{"compound": "B_W substitutional defect in amorphous W2C", "system": "mean of the per-site values", "method": "DFT (r2SCAN)", "remark": "a learned potential made the glass", "Bader charge of B [e]": 0.40, "Bader volume of B [Å³]": 7.0, "magnetic moment of B [μB]": 0, "distance from B to its nearest atom [Å]": 1.75}